First-principles data

Q: What does DFT (PBE) give for In₂GaAlSb₃As (space group Cm)?
A: The mixing enthalpy with respect to Cm In₂GaAlSb₄ and Cm In₂GaAlAs₄ is 3.452 meV/atom.

Q: What does HSE03 give for In2GaAlSbAs3 (space group Cm) (remark: doubtful: it includes the strain energy of another functional's geometry)?
A: The mixing enthalpy with respect to Cm In₂GaAlSb₄ and Cm In₂GaAlAs₄ is 35.29 meV/atom.